Calculated properties

Formula  Symmetry  Case  Functional  Remark  Result
cubic Y2O3  Ia-3  hydrogen interstitial defect neighboring fluorine at the oxygen position (H_{i}–F_{O}), lowest-energy configuration for each charge state  r2SCAN meta-GGA  not checked against measurements  lowest principal elastic dipole moment at charge 0 (positive sign: defect expands the lattice) 2.6 eV; intermediate eigenvalue of the elastic dipole tensor in charge state 0 (positive for lattice expansion) 3.4 eV; largest eigenvalue of the defect force-dipole tensor at charge 0 (positive when the defect expands the lattice) 4.6 eV
rhombohedral LaAlO3  -  copper at the aluminum position (Cu_{Al}), lowest-energy configuration for each charge state  HSE06 hybrid DFT  rough, as the host's stress is far from linear; not checked against measurements  relaxation volume ΔV_rel of the 0 charge state 3.6 Å^3
gas-phase reaction CuCp(thf) → CuCp + THF  -  thf: tetrahydrofuran  PBE0-D3(BJ)  this method missed its lab check  bond strength as the dissociation enthalpy at T = 298 K 106.2 kJ mol⁻¹; ΔS of reaction at T = 298 K and p = 1 bar 149 J/(mol K)
an isolated pair of neutral Cd and Lu atoms  -  lowest electronic state found, spin-unrestricted  scalar-relativistic r2SCAN  -  S² expectation value at an internuclear distance of 1.5 Å 3.75; S² expectation value at an internuclear distance of 1.6 Å 3.75; S² expectation value at an internuclear distance of 1.8 Å 3.76; S² expectation value at an internuclear distance of 2 Å 3.76; S² expectation value at an internuclear distance of 2.2 Å 1.00; S² expectation value at an internuclear distance of 2.4 Å 0.97
Sb substituting for Si at the (211) twin boundary in C11b MoSi2  -  X_Si substitutional at the GB, distance to GB plane 2.0 Å, one X atom per 0.85 nm²  r2SCAN meta-GGA  not checked against measurements  bulk-to-segregation-site energy difference for the solute, substitutional in bulk MoSi2 as reference (negative = exothermic segregation) 0.10 eV
gaseous GeCl3(OPh)  -  name: trichloro(phenoxy)germane  B2GP-PLYP-D3(BJ)//ωB97X-D3(BJ)  not checked against measurements  first vertical ionization energy 9.06 eV; adiabatic IE 8.44 eV; E(neutral) − E(anion) with both at the neutral equilibrium geometry 0.33 eV; EA_ad 1.74 eV; vertical electron detachment energy of the anion 3.40 eV
clean copper (111) surface  -  reaction [C2F3O2]* + Hf(NMe2)4 → NMe2* + [C2F3O2]Hf(NMe2)3* (Hf(NMe2)4 = tetrakis(dimethylamido)hafnium) at a full inhibitor layer of CF3COOH (bound by CF3COOH → C2O2F3* + ½ H2; 6.1 per nm²), surface cell area 1.48 nm²  rev-vdW-DF2//r2SCAN+rVV10  not checked against measurements; a lower path may exist; from a constrained structure, not a true saddle; the adsorbed precursor is ionized, so this holds only at about one per cell  energy barrier with respect to the adsorbed state 5.40 eV
gaseous CH3CH2CCH  -  10 Pa in 100 Pa of N2  unimolecular rate theory on ωB97M-V//PBE0-D3(BJ)  this method missed its lab check on main-group rates; faster routes may be missing  log10 of the upper-bound overall first-order rate of one-step unimolecular decomposition in s⁻¹ at 100 °C -27.6; log10 of the upper-bound overall first-order rate of one-step unimolecular decomposition in s⁻¹ at 200 °C -17.8; log10 of the upper-bound overall first-order rate of one-step unimolecular decomposition in s⁻¹ at 300 °C -11.5; log10 of the upper-bound overall first-order rate of one-step unimolecular decomposition in s⁻¹ at 400 °C -7.1; temperature giving an upper bound of 0.01 s⁻¹ on the total first-order rate constant for one-step unimolecular decomposition 590 °C